Simulation summary

formula, space group, theory, formation energy relative to the convex hull [meV/atom], crystal binding energy relative to isolated atoms [eV/atom], D_calc [g/cm³]
K4LiCu3F12, No. 229, r²SCAN, 0.0, 3.88, 3.80